{"formula": "4H-SiC", "case": "Ga substituting for Si next to a Si-on-C antisite (Ga_{Si}–Si_{C}), 4H polytype, charge 0, spin 1/2, on the hexagonal site of Si and the quasi-cubic site of C, about Cs symmetry, nucleus: C with 3 Si at 1.86 to 1.87 Å and 1 Ga at 1.96 Å, 3.21 Å from the atom with the most spin, mean of 2 alike", "xc": "DD-PBE0 on HSE06 geometries", "isotropic HFCC for ¹³C [MHz]": 10.2, "¹³C anisotropic hyperfine parameter b (A∥ = a + 2b) [MHz]": 7.70, "∫(ρ↑ − ρ↓) dV over the atom's Voronoi cell [electrons]": 0.070}